Calculated properties

* monoclinic CdH$_2$O$_2$, biaxially strained by +1% in the (001) plane: PBEsol softest optical mode frequency at q = 0 (negative if unstable) 72.34 cm-1, ε$_∞$ (isotropic average) 3.640, polarization-averaged long-wavelength refractive index 1.908; vs measured: unstrained CdH2O2 (P-3m1): refractive index 1.7 (at 589 nm, least principal value)
* CaNiRuSi$_2$ (I$\bar{4}$m2), lattice parameters set to CaPdRuSi$_2$ values: WC DOS within ~0.2 eV of E$_F$ 0.506 states/eV per atom
* AlAs$_2$Ga$_4$Sb$_3$ (Cm): r2SCAN+rVV10 formation energy -0.29 eV per atom
* CdMg$_2$Se$_2$Te (Cc): LDA average electron effective mass 0.15 m_0
* Ag$_2$InS$_4$Sc (I$\bar{4}$), +1.2% shear deformation between [001] and [100]: r²SCAN (remark: without LO-TO splitting) top zone-centre optical mode 349 cm-1
* Co$_5$MnSb (P4/mmm): LDA (remark: doubtful: the cells may be in different spin or electronic states, so their differences needn't come from the stated change) DOS within ~0.2 eV of E$_F$ 1.279 states/eV per atom, degree of spin polarisation around E$_F$ 14.52 %, largest on-site spin moment 0.749 μ_B
* B$_2$Ga$_2$In$_3$P$_7$ (R3m): PBEsol average volume per atom 19.8 Å3/atom
* Ca2N2F (C2/c), -1% biaxial strain in the (001) plane: PBEsol softest optical mode frequency at q = 0 (negative if unstable) 140.6 cm-1
* BrHIY (P6$_3$mc), +1% strain applied along the [0001] axis: rVV10 (remark: without LO-TO splitting) top zone-centre optical mode 983 cm-1
* antiperovskite InNTi$_3$, biaxially strained by +2% in the (001) plane: rVV10 calculated energy gap 0.00 eV
* Hg$_3$S$_2$Se (Immm): HSE06 calculated energy gap 0.00 eV
* BaCF (C2/m), biaxially strained by -1.2% in the (001) plane: r²SCAN strain energy E$_s$ 1.601 meV atom⁻¹, mean in-plane stress (negative in compression) -0.981 GPa